r2SCAN ΔSCF predicts that a Ga atom (neighbours O at 1.79, 1.89, 1.94, 2.06 and 2.11 Å; nearest metal Ga at 2.97 Å; 2.51 Å from the defect) at interstitial H (charge +1; as a hydroxyl; nearest metals Ga at 2.5 Å, Ga at 2.6 Å, Ga at 2.7 Å, In at 2.8 Å and Zn at 2.8 Å) in amorphous InGaZnO4 generated with a cooling rate of 270 K/ps (remark: not checked against measurements; a learned potential made the glass; without the cell's charged background, about 0.2 eV higher per unit of positive charge) has a Ga 2p core-level shift (CLS) from the mean Ga binding energy in the pristine film of 0.32 eV.